Simulation summary

According to DFT-LDA, Ca-alloyed SrZrO3 perovskite with 6 Ca on the Sr sublattice per 8 formula units (single quasirandom configuration, fully relaxed at zero pressure) (remark: not checked against measurements) has a relative energy ΔE referenced to 0.25 perovskite SrZrO3 and 0.75 perovskite CaZrO3 of 35.0 meV per formula unit.